First-principles data

PBEsol+U predicts that TiSi₃O₈ (C2) has a calculated Eg^dir of 4.760 eV.